With r2SCAN, we obtain for LiAl (P-6m2, No. 187) (on the lattice of AlZn) a density of states N(E) averaged over approximately E_F ± 0.2 eV of 0.247 states/eV per atom and a mean Fermi speed of 9.816 10⁵ m/s.
With AM05, we obtain for Ni2Ge (P63/mmc) (remark: doubtful: the k-mesh, or the interpolation on it, may be too coarse) a density of states N(E) averaged over approximately E_F ± 0.2 eV of 0.598 states/eV per atom.